{"formula": "MgZnSi2As4", "sg": "Pc", "xc": "r2SCAN", "remark": "without LO-TO splitting", "highest-frequency Γ mode without LO–TO splitting [cm⁻¹]": 406}